When the reaction Ru(tmm)(CO)3 → Ru(tmm)(CO)2* + CO* (Ru(tmm)(CO)3 = tricarbonyl(trimethylenemethane)ruthenium) on clean β-Mo₂N-type tetragonal W₂N(001) (supercell area of 1.46 nm²) is calculated with RPBE//r²SCAN+rVV10 (remark: r2SCAN+rVV10 missed its lab check on barriers; an unconfirmed saddle; its electronic state is in doubt; the adsorbed molecule has a nearly broken bond; the saddle may be that of another motion; the slab has a lower form), the transition-state energy relative to the adsorbed state is 0.76 eV.

When the reaction Cl* + RuO4 → RuO4Cl* (bound by one of its O in the place of that Cl) on chlorinated monoclinic HfO2(-111), with 2.3 terminal Cl and 6.9 bridging Cl per nm² (1.31 nm² cell) is calculated with r²SCAN+rVV10 (remark: this method missed its lab check on barriers; includes the strain of a crowded layer), the transition-state energy relative to the adsorbed state is 1.14 eV and the energy of the transition state with respect to the separated reactants is 0.76 eV.